Calculated properties

Formula; Space group; System; Functional; Remark; Result
Cs2HgAsBr6; Fm-3m; -; r2SCAN+rVV10; -; formation energy -1.12 eV atom⁻¹
Sc2NiAs; P21/m; gap: HSE06, wavelength: 193, period: 100, width: 30, height: 150; Meep, on PBEsol; -; "wire-grid polarizer extinction ratio at 193 nm 19.8 dB; wire-grid transmittance T at λ = 193 nm 28 %"
Zn2SnS4; I-4; -; hybrid DFT (HSE06); -; theoretical Eg 2.63 eV
Al4GeSb2Te; I-42m; -; derived from AMSET without the carriers' screening of phonons (r2SCAN's bands fitted to HSE06's, with spin-orbit coupling), and from the phonons' Boltzmann equation (r2SCAN+rVV10); -; dimensionless figure of merit at 300 K, optimised over hole concentration, using the computed phonon thermal conductivity 0.0162
SrNb6O16; Cm, monoclinic; -; hybrid DFT (HSE06); -; formation energy -2.82 eV atom⁻¹
LiLaSe2; R-3m, rhombohedral; -; DFT (r2SCAN); -; volume per atom 26.1 Å³/atom
CsLi2BS3; Pnma; -; HSE06+D3; -; theoretical Eg 4.14 eV
Cu2SnSe2S; Cc; -; hybrid DFT (HSE06); -; "theoretical minimum direct band gap 0.43 eV; theoretical energy gap including spin-orbit interaction 0.40 eV; crystal density 5.37 g/cm³; energy relative to competing phases 14 meV atom⁻¹"
(0001) Ca5Nb4O15 surface; P-3c1, trigonal; -; DFT (r2SCAN); -; ionisation energy 6.25 eV
Ba2NiUO6; Fm-3m, cubic; -; PBEsol, at 300 K with vibrations; -; finite-temperature volume V at 300 K (DFT-PBEsol, vibrations included) 14.23 Å³/atom
ordered CdSn0.5Si0.5As2; I-4, tetragonal; -; r2SCAN+rVV10; -; formation energy -0.18 eV atom⁻¹
HgC4F6; P-1, triclinic; -; the Bethe-Salpeter equation for an X-ray absorption spectrum (on r2SCAN's bands); at one of C's 2 sites; X-ray absorption cross section at the first maximum of the carbon K edge from the Bethe–Salpeter equation 7.00 Mb
Y2Ge; Pnma, orthorhombic; -; r2SCAN+rVV10; -; formation energy -0.78 eV atom⁻¹
(60-1) La4CoSn surface; C2/m, monoclinic; without spin polarization; DFT (PBEsol); perhaps lowered by a distortion; E_surf 0.84 J/m^2
RbTbO2; R-3m, rhombohedral; -; r2SCANh; without LO-TO splitting; highest Γ-point phonon frequency 483 1/cm
Mn3Sn(PO4)4; Pm; -; r2SCAN+U; -; volume per atom 12.0 Å³/atom